CaAgZn2 (R3m) | r²SCAN | cell volume per atom 21 A^3/atom
Pb4SSe2Te (P4/mmm, tetragonal), biaxially strained by -0.5% in the (001) plane | AM05 | cell volume per atom 29 A^3/atom